Calculated properties

In7As5Sb2 in I-4m2, Pb incorporated on the In sublattice (site 4 of 4), 1 out of 14
functional: SevenNet-l3i5 (machine-learned potential)
substitution energy: 0.67 eV

BiK3O4 in P-1, (100) face, 12.1 Å slab
functional: DFT (LDA)
remark: doubtful: it includes the strain energy of another functional's geometry
specific surface energy: 0.50 J/m²

Sn3Pb4S7 in R3m, Bi incorporated on the Pb sublattice (site 2 of 4), 6.25% Bi-doped
functional: hybrid DFT (HSE06)
remark: doubtful: the cells may differ in a second way, such as a distortion that only some of them made, so their differences needn't come from the stated change
calculated largest energy gap near the Fermi level: 0.685 eV

Al5Co4Ta in P4/mmm, (101) face, 8.3 Å slab
functional: vdW-DF
electron work function: 3.85 eV

Sn4ZrSe10 in P-3m1, neutral Sn monovacancy (site 2 of 2), 45-atom simulation cell
functional: r2SCAN+D3(BJ)
remark: doubtful: the cell's symmetry or starting geometry may have kept it from a lower structure
mean radial displacement of the defect's first coordination shell (positive outward): -0.029 Å
largest host-atom relaxation distance: 0.846 Å

ZnAg2AsS4 in I-4, neutral Ag on the As site, 32-atom simulation cell
functional: hybrid DFT (HSE06)
electronic DOS in a window of about ±0.4 eV centered on the Fermi energy: 0.163 states/eV per atom

Sc8FeCu2 in C2/m, (110) surface, 13.4 Å film
functional: DFT-PBEsol
electron work function: 3.23 eV

Y2AgNi3Ge4 in C222
functional: DFT (r2SCAN)
electronic DOS in a window of about ±0.4 eV centered on the Fermi energy: 0.450 states/eV per atom

MoTiCN in P-3m1, neutral Ti monovacancy (next to 6 N), 32 atoms per supercell, pure elements as reference
functional: hybrid DFT (HSE06)
remark: doubtful: it includes the strain energy of another functional's geometry
formation energy E_f: 2.61 eV

PtNaCsAs2 in C2/c, neutral Cs monovacancy, 30-atom simulation cell
functional: DFT (r2SCAN)
mean radial displacement of the defect's first coordination shell (positive outward): -0.173 Å
largest host-atom relaxation distance: 1.361 Å

PdPt3S8 in R-3m, two-dimensional (2D) nanosheet, 2 ML
functional: rev-vdW-DF2
energy of cleavage: 0.32 J/m²

Hf4AlC2Te in P-6m2
functional: optB88-vdW
calculated energy band gap: 0.00 eV